Computed values

trigonal Bi4SnTe7 [P-3m1, No. 164]
functional: r2SCAN+rVV10
κ_ph,a (300 K, r2SCAN BTE): 1.66 W/(m·K)
κ_L along b at 300 K (r2SCAN, phonon BTE): 1.66 W/(m·K)
lattice contribution to the c-axis thermal conductivity at 300 K from Boltzmann transport theory at the r2SCAN level: 0.57 W/(m·K)
phonon MFP at 50% of cumulative κ_L at 300 K from the Boltzmann transport equation with r2SCAN: 22.2 nm
average lattice thermal conductivity κ_L at 300 K without isotope scattering (Boltzmann transport equation, r2SCAN): 1.30 W/(m·K)
four-phonon contribution to the total scattering rate of heat-carrying phonons at 300 K (BTE, r2SCAN): 8.3 %

tetragonal Cu2InGaTe4 [I-4, No. 82]
functional: r2SCAN+rVV10
κ_ph,a (300 K, r2SCAN BTE): 8.75 W/(m·K)
κ_L along b at 300 K (r2SCAN, phonon BTE): 8.75 W/(m·K)
lattice contribution to the c-axis thermal conductivity at 300 K from Boltzmann transport theory at the r2SCAN level: 8.17 W/(m·K)
phonon MFP at 50% of cumulative κ_L at 300 K from the Boltzmann transport equation with r2SCAN: 158.7 nm
average lattice thermal conductivity κ_L at 300 K without isotope scattering (Boltzmann transport equation, r2SCAN): 8.68 W/(m·K)
Γ_4ph/Γ_total of heat-carrying phonons (r2SCAN+vdW, 300 K): 15.7 %

rhombohedral ZnAlAsS [R3m, No. 160]
functional: r²SCAN
κ_ph,a (300 K, r2SCAN BTE): 17.56 W/(m·K)
κ_L along b at 300 K (r2SCAN, phonon BTE): 17.56 W/(m·K)
lattice contribution to the c-axis thermal conductivity at 300 K from Boltzmann transport theory at the r2SCAN level: 17.53 W/(m·K)
phonon MFP at 50% of cumulative κ_L at 300 K from the Boltzmann transport equation with r2SCAN: 181.3 nm
average lattice thermal conductivity κ_L at 300 K without isotope scattering (Boltzmann transport equation, r2SCAN): 18.10 W/(m·K)
four-phonon contribution to the total scattering rate of heat-carrying phonons at 300 K (BTE, r2SCAN): 11.0 %

3R-CuInO2
functional: r²SCAN
κ_ph,a (300 K, r2SCAN BTE): 26.49 W/(m·K)
κ_L along b at 300 K (r2SCAN, phonon BTE): 26.49 W/(m·K)
lattice contribution to the c-axis thermal conductivity at 300 K from Boltzmann transport theory at the r2SCAN level: 37.31 W/(m·K)
phonon MFP at 50% of cumulative κ_L at 300 K from the Boltzmann transport equation with r2SCAN: 150.5 nm
average lattice thermal conductivity κ_L at 300 K without isotope scattering (Boltzmann transport equation, r2SCAN): 30.86 W/(m·K)
four-phonon contribution to the total scattering rate of heat-carrying phonons at 300 K (BTE, r2SCAN): 9.6 %

tetragonal CuZn2GaTe4 [I-42m, No. 121]
functional: r2SCAN+rVV10
κ_ph,a (300 K, r2SCAN BTE): 13.18 W/(m·K)
κ_L along b at 300 K (r2SCAN, phonon BTE): 13.18 W/(m·K)
lattice contribution to the c-axis thermal conductivity at 300 K from Boltzmann transport theory at the r2SCAN level: 13.12 W/(m·K)
phonon MFP at 50% of cumulative κ_L at 300 K from the Boltzmann transport equation with r2SCAN: 187.8 nm
average lattice thermal conductivity κ_L at 300 K without isotope scattering (Boltzmann transport equation, r2SCAN): 13.51 W/(m·K)
four-phonon contribution to the total scattering rate of heat-carrying phonons at 300 K (BTE, r2SCAN): 16.2 %

Cd3ZnO4 [Pmn21]
functional: r²SCAN
κ_ph,a (300 K, r2SCAN BTE): 6.49 W/(m·K)
κ_L along b at 300 K (r2SCAN, phonon BTE): 5.68 W/(m·K)
lattice contribution to the c-axis thermal conductivity at 300 K from Boltzmann transport theory at the r2SCAN level: 8.24 W/(m·K)
phonon MFP at 50% of cumulative κ_L at 300 K from the Boltzmann transport equation with r2SCAN: 26.7 nm
average lattice thermal conductivity κ_L at 300 K without isotope scattering (Boltzmann transport equation, r2SCAN): 7.00 W/(m·K)
four-phonon contribution to the total scattering rate of heat-carrying phonons at 300 K (BTE, r2SCAN): 15.0 %

tetragonal AgZn2AlS4 [I-42m, No. 121]
functional: r2SCAN+rVV10
κ_ph,a (300 K, r2SCAN BTE): 4.76 W/(m·K)
κ_L along b at 300 K (r2SCAN, phonon BTE): 4.76 W/(m·K)
lattice contribution to the c-axis thermal conductivity at 300 K from Boltzmann transport theory at the r2SCAN level: 3.45 W/(m·K)
phonon MFP at 50% of cumulative κ_L at 300 K from the Boltzmann transport equation with r2SCAN: 96.7 nm
average lattice thermal conductivity κ_L at 300 K without isotope scattering (Boltzmann transport equation, r2SCAN): 4.40 W/(m·K)
four-phonon contribution to the total scattering rate of heat-carrying phonons at 300 K (BTE, r2SCAN): 21.2 %

orthorhombic BaSbO2Cl [Cmcm, No. 63]
functional: r²SCAN
κ_ph,a (300 K, r2SCAN BTE): 3.02 W/(m·K)
κ_L along b at 300 K (r2SCAN, phonon BTE): 1.80 W/(m·K)
lattice contribution to the c-axis thermal conductivity at 300 K from Boltzmann transport theory at the r2SCAN level: 7.31 W/(m·K)
phonon MFP at 50% of cumulative κ_L at 300 K from the Boltzmann transport equation with r2SCAN: 17.5 nm
average lattice thermal conductivity κ_L at 300 K without isotope scattering (Boltzmann transport equation, r2SCAN): 4.06 W/(m·K)
four-phonon contribution to the total scattering rate of heat-carrying phonons at 300 K (BTE, r2SCAN): 7.6 %

orthorhombic La3Ge2Cl [Immm, No. 71]
functional: r²SCAN
remark: without scattering by electrons; metallic, and in good metals electrons carry most of the heat; the lattice part leaves out scattering by electrons, so may be too high
κ_ph,a (300 K, r2SCAN BTE): 6.74 W/(m·K)
κ_L along b at 300 K (r2SCAN, phonon BTE): 8.02 W/(m·K)
lattice contribution to the c-axis thermal conductivity at 300 K from Boltzmann transport theory at the r2SCAN level: 3.98 W/(m·K)
average lattice thermal conductivity κ_L at 300 K without isotope scattering (Boltzmann transport equation, r2SCAN): 6.31 W/(m·K)
lattice thermal conductivity along the most conductive direction at 300 K (BTE, r2SCAN): 8.02 W/(m·K)

tetragonal MgGeP2 [I-42d, No. 122]
functional: r²SCAN
κ_ph,a (300 K, r2SCAN BTE): 22.61 W/(m·K)
κ_L along b at 300 K (r2SCAN, phonon BTE): 22.61 W/(m·K)
lattice contribution to the c-axis thermal conductivity at 300 K from Boltzmann transport theory at the r2SCAN level: 25.86 W/(m·K)
phonon MFP at 50% of cumulative κ_L at 300 K from the Boltzmann transport equation with r2SCAN: 195.3 nm
average lattice thermal conductivity κ_L at 300 K without isotope scattering (Boltzmann transport equation, r2SCAN): 25.03 W/(m·K)
four-phonon contribution to the total scattering rate of heat-carrying phonons at 300 K (BTE, r2SCAN): 6.3 %

tetragonal Mg2HgZnS4 [I-42m, No. 121]
functional: r²SCAN
κ_ph,a (300 K, r2SCAN BTE): 4.36 W/(m·K)
κ_L along b at 300 K (r2SCAN, phonon BTE): 4.36 W/(m·K)
lattice contribution to the c-axis thermal conductivity at 300 K from Boltzmann transport theory at the r2SCAN level: 2.94 W/(m·K)
phonon MFP at 50% of cumulative κ_L at 300 K from the Boltzmann transport equation with r2SCAN: 36.4 nm
average lattice thermal conductivity κ_L at 300 K without isotope scattering (Boltzmann transport equation, r2SCAN): 3.97 W/(m·K)
four-phonon contribution to the total scattering rate of heat-carrying phonons at 300 K (BTE, r2SCAN): 25.3 %

tetragonal Si2BP [I-42d, No. 122]
functional: r²SCAN
κ_ph,a (300 K, r2SCAN BTE): 161.65 W/(m·K)
κ_L along b at 300 K (r2SCAN, phonon BTE): 161.65 W/(m·K)
lattice contribution to the c-axis thermal conductivity at 300 K from Boltzmann transport theory at the r2SCAN level: 164.60 W/(m·K)
phonon MFP at 50% of cumulative κ_L at 300 K from the Boltzmann transport equation with r2SCAN: 461.5 nm
average lattice thermal conductivity κ_L at 300 K without isotope scattering (Boltzmann transport equation, r2SCAN): 173.37 W/(m·K)
four-phonon contribution to the total scattering rate of heat-carrying phonons at 300 K (BTE, r2SCAN): 4.0 %